First-principles data

C in the symmetric tilt Σ3(112)/[1-10] GB of fcc Rh, site of lowest segregation energy, one solute atom per 0.71 nm²; r2SCAN; closest C-Rh separation at the solute atom: 2.00 angstrom; Bader charge on the C solute atom: -0.56 e; volume of the Voronoi polyhedron around the C solute: 9.2 Å³